Simulation summary

Within LDA, a 2D sheet of Al<sub>5</sub>InTe<sub>3</sub>Se<sub>3</sub> (+2% biaxial strain in its plane) is found to have a theoretical band gap E<sub>g</sub> of 1.55 eV.

ordered Si<sub>0.5</sub>Ge<sub>0.5</sub> in P3m1 (-0.75% uniaxial strain along [0001]) was studied in HSE06@PBE, where its theoretical band gap E<sub>g</sub> equals 0.80 eV. Measurements on Si0.5Ge0.5 (alloy, amorphous) find an optical gap of 1.43 eV (film, hydrogenated a-Si,Ge:H, about 50 at.% Ge, magnetron sputtered, Tauc plot).

Within revPBE, β-Sn<sub>3</sub>N<sub>4</sub> (-3% biaxial strain in the (0001) plane, other dimensions held) is found to have a theoretical band gap E<sub>g</sub> of 0.52 eV. When unstrained Sn3N4 (γ, spinel, Fd-3m) is measured, the band gap is 1.55 eV.

ordered Hg<sub>0.2</sub>Zn<sub>0.8</sub>S<sub>0.6</sub>Se<sub>0.4</sub> in Cm (-1% biaxial strain in the (0001) plane) was studied in HSE06@PBE, where its theoretical band gap E<sub>g</sub> equals 1.08 eV.